First-principles data

* the reaction CH2* + O* → CH* + OH* on Mo(321): rev-vdW-DF2 C-H distance in the transition state (breaking bond) 1.42 Å, H-O distance in the transition state (forming bond) 1.25 Å, magnitude of the transition state's imaginary frequency (rigid slab) 1461 cm-1, net Bader charge on the adsorbate in the transition state -1.71 e, zero-point correction to the forward barrier -0.11 eV
* dissociation of adsorbed CCHCHCHC(C)CHC into adsorbed CCHC(C)CHCHCC and H on Ru(0001): rev-vdW-DF2 C-H distance in the transition state (breaking bond) 1.46 Å, magnitude of the transition state's imaginary frequency (rigid slab) 814 cm-1, net Bader charge on the adsorbate in the transition state -1.41 e, zero-point correction to the forward barrier -0.16 eV